Computed values

| crystal | space group | system | theory | remark | density of states within about 0.2 eV of the Fermi energy [states/eV per atom] |
|---|---|---|---|---|---|
| Zr5RhZn4 | P4/mmm | (110)-oriented surface, 7.0 Å slab | HSE06 | - | 0.787 |
| BaAg4Sb2 | P42/mnm | (100) surface, 4.2 Å film | WC | - | 0.248 |
| Mg3Au2Ag2 | R-3m | - | r2SCAN | - | 0.272 |
| Heusler TiPd2In | - | (110)-oriented surface, 11.2 Å slab | HISS+SOC | - | 0.449 |
| Hf2Ti2C3N | R-3m | (11-20) surface, 7.9 Å film | HISS | - | 0.191 |
| Y3CBi | P4/mbm | (100)-oriented surface, 10.3 Å slab | SG4 | - | 0.855 |
| Hf2RuSi2 | C2/m | (010)-oriented surface, 6.0 Å slab | HSE06 | - | 0.571 |
| Hf3GaN | Cmcm | (110)-oriented surface, 9.5 Å slab | r2SCAN | - | 0.680 |
| Sc3TiIr4 | P4/mmm | - | PBEsol | - | 0.465 |
| ordered W0.5Mo0.5 | Amm2 | (010)-oriented surface, 4.4 Å slab | HSE06 | doubtful | 0.629 |
| Mg2Si | P4/nmm | (100) surface, 6.2 Å film | r2SCAN+rVV10 | doubtful | 0.574 |
| NiSn4 | P4/nbm | (100)-oriented surface, 12.5 Å slab | PBEsol | - | 0.544 |
| AgGeSeS2 | C2/m | - | r2SCAN | - | 0.591 |
| Ni2AgSi | P4/mmm | (110) surface, 5.8 Å film | LDA | - | 0.536 |
| ordered Ba0.5Sr0.5AgZn | P-3m1 | (11-20)-oriented surface, 6.9 Å slab | r2SCAN | doubtful | 0.687 |
| LaYCo2 | Amm2 | (010)-oriented surface, 10.0 Å slab | PBEsol | - | 1.055 |
| Pt2Se3Te | P2/m | sheet, 2 layers | r2SCAN | - | 0.176 |
| UB12 | Fm-3m | (001)-oriented surface, 3.7 Å slab | HISS | - | 0.149 |
| Ti3TaRu2 | P4/mmm | (110)-oriented surface, 4.3 Å slab | HSE06 | - | 0.679 |
| Ta2AuAl | P4mm | (110)-oriented surface, 6.0 Å slab | PBEsol | doubtful | 0.697 |
| Sc2TiAs3 | I4/mmm | (110) surface, 8.0 Å film | PBEsol | - | 0.376 |
| NiAu2CuSn2 | Immm | (001)-oriented surface, 12.7 Å slab | r2SCAN | doubtful | 0.524 |
| L12 TiPt3 | Pm-3m | (311) surface, 4.7 Å film | r2SCAN+SOC | - | 0.611 |
| Zr6Ru5Pd | Immm | (001)-oriented surface, 20.7 Å slab | vdW-DF3-opt2 | - | 0.667 |